otherwise clean GaP(110), reaction CH3* + H* → CH4(g) (recombinative desorption) at two bonded surface atoms (Ga-CH3 and P-H), 1.25 nm² cell / r2SCAN+rVV10 (remark: charges from the smooth valence density) / Bader charge of the reacting P atom at the transition state -0.72 e / Bader charge of the reacting Ga atom at the transition state 0.95 e / Bader charge of the reacting H atom at the transition state 0.06 e / Bader charge of the reacting C atom at the transition state -0.42 e